a-SiO$_2$ slab with 4.1 surface OH per nm², reaction O-H* + SiMe2(C2H4CF3)(NMe2) → O-SiMe2(C2H4CF3)* + HNMe2 (SiMe2(C2H4CF3)(NMe2) = (dimethylamino)dimethyl(3,3,3-trifluoropropyl)silane), surface cell area 1.45 nm², p = 10 Pa by transition-state theory on ωB97M-V//r2SCAN+rVV10 (remark: not checked against measurements; one patch of a glass that a learned potential made; the slab has a lower form) => Arrhenius activation energy for product desorption into the gas phase at 250 °C 0.37 eV, log10 of the first-order rate constant for desorption of the gaseous product in s⁻¹ at 250 °C 12.2